Calculated properties

r2SCAN gives Mo in place of Si at the coincidence heterointerface of tetragonal MoSi₂(110) and O-terminated trigonal α-quartz SiO₂(0001) (antisite areal density 1/1.59 nm⁻², 9:7 coincidence-site supercell, twisted by 19°, with 4.4% and 4% strain on SiO₂) (remark: this method missed its lab check; an idealized interface, with no sites tried inside the SiO2; the partner has distorted; the fracture surfaces are metastable; the conductor would break within itself first; the bare oxygen-rich face may have a lower form) a change in work of separation per antisite atom from the Rice–Wang model, antisite on the MoSi₂ fracture surface, negative for embrittlement of -0.32 eV and a change in the ideal work of separation per unit area, antisite on the MoSi₂ fracture surface of -0.03 J m⁻².